Sc6Ag5In (Cmmm, orthorhombic) by DFT (r2SCAN) → ε_2^inter(0.5 eV) 65, ε_2^inter(0.75 eV) 19, ε_2^inter(1 eV) 11, ε_2^inter(1.25 eV) 11, ε_2^inter(1.5 eV) 11, ε_2^inter(2 eV) 9.0
Mn2Rh4GaGe (R-3m, rhombohedral) by DFT (r2SCAN) → ε_2^inter(0.5 eV) 13, ε_2^inter(0.75 eV) 24, ε_2^inter(1 eV) 28, ε_2^inter(1.25 eV) 25, ε_2^inter(1.5 eV) 22, ε_2^inter(2 eV) 19
La2Th (I4/mmm, tetragonal) by DFT (r2SCAN) → ε_2^inter(3 eV) 10, ε_2^inter(5 eV) 3.7
Li2SrAg2Sb2 (R-3m, rhombohedral) by DFT (r2SCAN) → ε_2^inter(3 eV) 12, ε_2^inter(5 eV) 7.9
CaZn5 (Cmcm, orthorhombic) by DFT (r2SCAN) → ε_2^inter(3 eV) 16, ε_2^inter(5 eV) 4.4
CaCu5-type LaCu5 (P6/mmm, hexagonal) by DFT (r2SCAN) → ε_2^inter(3 eV) 11, ε_2^inter(5 eV) 7.6
TiTa4W3 (Pmmm, orthorhombic) by DFT (r2SCAN) → ε_2^inter(3 eV) 17, ε_2^inter(5 eV) 20
Ba4Pt2Ga3 (C2/m) by DFT (r2SCAN) → ε_2^inter(0.5 eV) 59, ε_2^inter(0.75 eV) 41, ε_2^inter(1 eV) 29, ε_2^inter(1.25 eV) 24, ε_2^inter(1.5 eV) 20, ε_2^inter(2 eV) 12